Computed values

Q: What does DD-r²SCAN give for a complex of F at the O position and Al at the Si position in low quartz (silicon dioxide) (charge-state-specific ground-state geometry) (remark: the pair may not be bound; its two charges lie on unlike sites or axes; not checked against measurements)?
A: The transition level above valence band (0/-2) is 8.62 eV, the pressure coefficient of the transition level's height above the valence band (0/-2) is 9 meV/GPa and the pressure coefficient of the transition level's depth below the conduction band (0/-2) is 120 meV/GPa.

Q: What does LAK with a full core hole on r²SCAN geometries give for an O atom (neighbours Zn at 1.89 Å (which has 3 O), Zn at 1.96 Å (4 O), Zn at 2.00 Å (4 O), Zn at 2.05 Å (4 O); 3.11 Å from the defect) at an O vacancy (charge 0; the missing O was bonded to 2 In and 2 Zn; nearest metals In at 1.5 Å, Zn at 1.9 Å, Zn at 2.4 Å, In at 2.5 Å and Zn at 2.9 Å) in amorphous ternary oxide containing indium and zinc in a mole ratio of 1 to 2 (1 eV broadening, energies calibrated against the measured ZnO peak) (remark: not checked against measurements; a learned potential made the glass; includes a lasting rearrangement of the glass)?
A: The peak cross-section of the O K-edge absorption (1st of 4 peaks) is 0.84 Mb, the peak cross-section of the O K-edge absorption (2nd of 4 peaks) is 1.09 Mb, the peak cross-section of the O K-edge absorption (3rd of 4 peaks) is 0.45 Mb and the peak cross-section of the O K-edge absorption (4th of 4 peaks) is 0.37 Mb.

Task: estimate the DFT (r2SCAN) result for a S interstitial in ditantalum nitride (Ta2N) (space group P-31m, No. 162) (most stable configuration, S on the site of a displaced N atom, 6 Ta and 1 N neighboring S, host N left off lattice positions).
Answer: shortest S-Ta distance 2.30 Å, shortest S-N distance 2.68 Å and distance of S from the nearest ideal N site (a vacated one) 0.19 Å

Q: What does r²SCAN+rVV10 give for one B atom on free-standing monolayer h-BN with a four-atom hole (one N and its three neighbours) whose 6 rim atoms are replaced by O (remark: not checked against measurements; roughly relaxed, and needn't be a minimum or a saddle)?
A: The energy relative to the free atom (held at the neck of the widest channel) is -0.15 eV.

Task: estimate the DFT (r2SCAN) result for an O atom (of a hydroxyl; neighbours Zn at 1.92 Å (which has 4 O), Zn at 2.08 Å (5 O), Zn at 2.09 Å (4 O); H at 1.003 Å; 1.0 Å from the defect) at interstitial H (charge +1; as a hydroxyl; nearest metals Zn at 2.5 Å, Zn at 2.6 Å, Zn at 2.6 Å, Zn at 2.7 Å and Zn at 2.7 Å) in amorphous ternary oxide containing gallium and zinc in a mole ratio of 1 to 5 (remark: such values missed their lab check; a learned potential made the glass; includes a lasting rearrangement of the glass).
Answer: quadrupole coupling C_Q of ¹⁷O -4.24 MHz and field-gradient asymmetry η 0.42

Task: estimate the DFT (r2SCAN) result for a Ga atom (bonded to 5 O; 3.98 Å from the defect) at an O vacancy (charge +2; the missing O was bonded to 3 Ga; nearest metals Ga at 2.5 Å, Ga at 3.3 Å, Zn at 3.3 Å, Zn at 3.4 Å and Ga at 3.5 Å) in amorphous ternary oxide containing gallium and zinc in a mole ratio of 2 to 1 (remark: such values missed their lab check; a learned potential made the glass; includes a lasting rearrangement of the glass).
Answer: quadrupole coupling C_Q of ⁷¹Ga 20.9 MHz and field-gradient asymmetry η 0.38

Q: What does DFT (r2SCAN) give for Ge (Fd-3m) with V on 0.781% of the Ge sites (3.4×10²⁰ cm⁻³) (periodic array of neutral dopants, at the undoped r2SCAN lattice, no spin-orbit coupling, conduction band edge taken at L) (remark: not checked against measurements)?
A: The band velocity relative to the undoped band's (corrected for the array's band folding, at the Fermi surface) is 0.87, the spectral weight kept by the unfolded band (at the Fermi surface) is 91 %, the share of the band on V (at the Fermi surface) is 6.3 % and the share of the band on the replaced atom before doping (at the Fermi surface) is 0.8 %.

Task: estimate the DFT (r2SCAN) result for a Ga atom (bonded to 5 O; 3.87 Å from the defect) at an O vacancy (charge 0; the missing O was bonded to 3 Ga; nearest metals Ga at 1.4 Å, Ga at 1.5 Å, Ga at 2.8 Å, Ga at 3.2 Å and Ga at 3.3 Å) in amorphous Ga2O3 (remark: such values missed their lab check; a learned potential made the glass).
Answer: quadrupole coupling C_Q of ⁷¹Ga 10.7 MHz and field-gradient asymmetry η 0.77

Task: estimate the r²SCAN+rVV10 result for MgCp2 adsorbed on bare hexagonal La2O3(0001) (coverage 0.83 per nm², intact) (remark: not checked against measurements; partly dissociated, with a bond stretched by over 18%).
Answer: adsorption energy (negative if bound) -1.31 eV

Q: What does LAK on r²SCAN geometries give for P-4m2 GaAlAs2 with 3.4×10²⁰ Cd atoms/cm³ occupying 3.12% of the Al positions (ordered alloy supercell, periodic charge-neutral doping, pristine r2SCAN lattice constants, SOC not included) (remark: not checked against measurements)?
A: The Fermi level below the valence band edge (undoped host with as many holes in jellium) is 0.120 eV.

Task: estimate the r²SCAN+rVV10 result for the reaction Si3H8(g) → Si3H7* + H* (dissociative adsorption; Si3H7 goes to the Ge rest atom and H to the Ge adatom) at an adatom and the nearest rest atom (bare Ge and bare Ge) on unpassivated Ge(111)-2×2 surface with germanium adatoms (periodic surface cell, 1.66 nm²) (remark: not checked against measurements).
Answer: adsorption energy before reaction (negative if bound) -0.46 eV and reaction energy (from the separated reactants to the product) -1.21 eV

Task: estimate the DFT (r2SCAN) result for a substitutional Y dopant in tungsten (W) (space group Pm-3n, No. 223) (energetically preferred site among the inequivalent ones).
Answer: Bader charge of Y 1.29 e, magnetic moment of Y 0 μB, relaxation volume 7.3 Å³ and shortest Y-W distance 2.62 Å

Q: What does a collision-limit estimate on r²SCAN-D4//PBE0-D3(BJ) give for the gas-phase reaction ZnMe(OEt) → Zn(OEt) + Me (remark: not checked against measurements)?
A: The log10 of an upper bound on the high-pressure rate constant in s⁻¹ (400 °C) is -4.8.

Q: What does CCSD(T)//ωB97X-D3(BJ) give for the gas-phase dissociative ionization e⁻ + AlCl2(OSiMe3) → AlCl(OSiMe3) + Cl⁺ + 2 e⁻ (remark: not checked against measurements)?
A: The thermochemical threshold energy at 0 K is 17.95 eV.

Task: estimate the ωB97M-V/C-PCM//B3LYP-D4 result for the aqueous oxidation of the Ge-Ge bond of GeH(OH)2-GeH3 (a cluster model of germanium) by H2O2 with HF (3 further explicit waters, etchant at 1 mol/L, its parts already together, an alternative to the lowest path found, multistep oxidation) (remark: this method missed its lab check; ωB97M-V's barriers for Ge and SiGe are far above those from measured etch rates).
Answer: Gibbs energy barrier at 25 °C (largest rise from the reactants or any minimum reached first) 120.8 kJ/mol

Task: estimate the r²SCAN on HSE06 geometries result for Li on Zn's site next to Zn on Ga's site in InGaZnO4 (space group P2/m) (Ga and Zn ordered in rows, charge +1, spin 3/2, about C1 symmetry, nucleus: Zn with 5 O at 1.94 to 2.20 Å, part of the defect, 5.18 Å from the atom with the most spin).
Answer: net spin on the atom (in its Voronoi cell) 0.016 electrons

Task: estimate the PBE0-D3(BJ)/SMD//B3LYP-D4 result for HF attack on a GeH2(SiH3)-SiH3 cluster representing SiGe with Ge–Si bond rupture in aqueous medium (direct path (no adduct), 1 extra explicit water, 1 M etchant) (remark: this method missed its lab check).
Answer: Gibbs energy of the reactant complex relative to the separated reactants (25 °C) 27.3 kJ/mol, Gibbs energy of the intermediate relative to the separated reactants (with the bond broken and a new group on the center, 25 °C) 231.9 kJ/mol, Gibbs energy of the second transition state relative to the separated reactants (H transfer, 25 °C) 241.0 kJ/mol and Gibbs energy of the product complex relative to the separated reactants (25 °C) 36.0 kJ/mol

Q: What does rev-vdW-DF2 give for the band of the symmetric Si-N stretch of NH bonded to two Si (mixed with the rock of CH3 bonded to Si; Si-C stretch of CH3 bonded to Si; one mode per cell) at the reacting site after the step N-H* + SiMe3(NMe2) → N-SiMe3* + HNMe2 on NH2/H-terminated Si(100)-(2×1) (one of each per dimer, all NH2 on the same side of the dimer row) (supercell cross-section 1.2 nm²) (remark: the product may have lower forms)?
A: The mean length of the stretching bonds is 1.743 Å.

Task: estimate the transition-state theory on PBEsol result for a single Fe adatom at a B step (with a triangular microfacet) of Pd(111) (remark: the same calculation in r2SCAN+rVV10 missed its lab check on barriers; the adatom is metastable, as it's lower once it enters or rearranges the surface; only a scale, as the barrier is under 3 kT).
Answer: rate per path of hopping on the terrace (400 °C) 2.4e+11 s⁻¹

Q: What does DFT (r2SCAN) give for an interstitial Ag atom in a-SiO2 with an OH:Si ratio of 1:6 (charge: 0, configurational average over supercells) (remark: the glass is a bond-switching model)?
A: The Bader charge of Ag (at the start of migration) is 0.12 e, the net spin moment (at the start of migration) is 1 μB, the distance from Ag to its nearest atom (at the start of migration) is 3.05 Å and the strain energy of the glass (at the start of migration) is 0.00 eV.

Task: estimate the HSE06 on r²SCAN geometries result for an O atom (bonded to 2 In and 1 Ga; 2.92 Å from the defect) at an O vacancy holding one H (charge +1; as H on metal; the missing O was bonded to 2 In, 1 Ga and 1 Zn; nearest metals Ga at 1.6 Å, Zn at 2.1 Å, In at 2.4 Å, In at 2.5 Å and Ga at 3.2 Å) in amorphous oxide with a metal composition of In:Ga:Zn = 4:1:1 (remark: such values missed their lab check; a learned potential made the glass).
Answer: quadrupole coupling C_Q of ¹⁷O 5.52 MHz

Task: estimate the r²SCAN+rVV10//rev-vdW-DF2 result for the reaction HCOOH* → COOH* + H* on Ir(211) precovered with 1.6 hfac per nm² (1.82 nm² cell, hfac: hexafluoroacetylacetonate) (remark: the same calculation in rev-vdW-DF2 missed its lab check on clean surfaces' barriers; the barrier may be too high, as the path starts above the reactants' lowest state; the path may rise further; only an estimate, as no saddle converged).
Answer: activation barrier from the adsorbed reactant 0.53 eV and reverse activation barrier from the separately adsorbed products 1.44 eV

Q: What does hybrid DFT (HSE06) give for a complex of Hf at the Si position and C at the Si position in beta-silicon nitride (charge -1, spin 1/2, about Cs symmetry, nucleus: Si with 4 N at 1.69 to 1.73 Å, 2.68 Å from the atom with the most spin)?
A: The net spin on the atom (in its Voronoi cell) is 0.026 electrons, the net s spin on the atom (in its PAW sphere) is 0.010 electrons, the net p spin on the atom (in its PAW sphere) is 0.016 electrons and the net d spin on the atom (in its PAW sphere) is 0.001 electrons.

Task: estimate the HSE06 (partly with r²SCAN force constants) + T-matrix and Boltzmann transport result for Li at the C position in 4H-silicon carbide (4H, C(k) site, q = +1, off-center Li (vacancy-interstitial-like), no phonon-carrier scattering, orientational average) (remark: the same calculation in r2SCAN missed its lab check on dopants that give free carriers; the defect's scattering is probably a little low; rough, as it's largely extrapolated to long waves; from a small supercell, whose images affect the defect strongly).
Answer: lattice thermal conductivity at 300 K (1e21 defects/cm³) 54.7 W/(m K)